Calculated properties

1. Ni₃CuAl₂ in P3m1, -2.4% biaxial strain parallel to (112̄0): HISS theoretical band-gap energy 0.00 eV
2. Ba₂Pd₃O₅ in Cmmm: HSE06 (remark: doubtful) theoretical band-gap energy 0.85 eV
3. LaCrN₂ in P3₁21: PBEsol theoretical band-gap energy 0.00 eV
4. ScMnCl5 in C2/c, spins up-up-down-down: HSE06 theoretical band-gap energy 4.50 eV
5. Sr₂Bi₂O₂Se₃ in C2/m, +3% biaxial strain parallel to (001): HSE06 theoretical band-gap energy 1.68 eV
6. KHgH₃ in Pm3̄m: PBEsol theoretical band-gap energy 0.00 eV
7. ordered ZnSi₀.₂₅Ge₀.₇₅O₃ in Cm, +1% biaxial strain parallel to (010): GW (G0W0 from PBEsol) theoretical band-gap energy 5.20 eV
8. Ti6ZnGa in Pm-3, +3% biaxial strain in the (001) plane: r2SCAN theoretical band-gap energy 0.00 eV
9. ordered Ga₀.₇₅Al₀.₂₅P₀.₂₅Sb₀.₇₅ in R3m, ε_biax = +1% in the (0001) plane, all other strains zero: HSE06 theoretical band-gap energy 0.00 eV
10. Hf₃Ta₂SbN₆ in P3m1, in the unit cell of Hf₃Ta₂WN₆: AM05 theoretical band-gap energy 0.00 eV
11. bismuth diselenide in C2/m, +1.5% biaxial strain parallel to (001): HSEsol theoretical band-gap energy 1.17 eV
12. BeCaO₂ in I4̄2d, +1% biaxial strain parallel to (001): vdW-DF3-opt1 theoretical band-gap energy 4.72 eV
13. Nb3Si2 in P4/mbm, -1.6% biaxial strain in the (100) plane: MS1 theoretical band-gap energy 0.00 eV
14. Cs₂PdF₃Br in Amm2, ε_biax = -2.25% in the (001) plane, all other strains zero: HSE06 theoretical band-gap energy 3.40 eV
15. C₇H₅Br₂NO₂ in P1̄, -1.5% [001] uniaxial strain: HSE06+D3(BJ) theoretical band-gap energy 3.77 eV
16. ordered HgSe₀.₈Te₀.₂ in P3m1, -0.5% [0001] uniaxial strain: HSE03 theoretical band-gap energy 0.00 eV
17. Fe₄Co₃Mn in Pmmm: PBEsol (remark: doubtful) theoretical band-gap energy 0.00 eV
18. Hf₂NbVN₄ in Cm: HSEsol theoretical band-gap energy 0.00 eV
19. AgNCO in Pm: HSE06 theoretical band-gap energy 2.95 eV
20. RbKCu2H4 in F-43m: HSE06 theoretical band-gap energy 3.51 eV
21. Mo3NbC2N2 in R-3m: PBEsol theoretical band-gap energy 0.00 eV
22. Hf₃FeRh₂ in P4/mmm, +2.4% biaxial strain parallel to (001): PBEsol+DMFT theoretical band-gap energy 0.00 eV
23. ordered LaZn₀.₂₅Cd₀.₅Hg₀.₂₅Si in C2: HSE06 theoretical band-gap energy 0.00 eV
24. ordered Mg₀.₅Cd₀.₅Cl in C2/m: HISS theoretical band-gap energy 0.33 eV